At the DD-PBE0 on HSE06 geometries level, Ca on Ga's site next to Fe on Ga's site in wurtzite GaN [P63mc] (charge 0, spin 2, about Cs symmetry) shows a net spin on all the Ca atoms of 0.00 electrons, a net spin on all the Fe atoms of 3.53 electrons, a net spin on all the Ga atoms of 0.13 electrons and a net spin on all the N atoms of 0.34 electrons.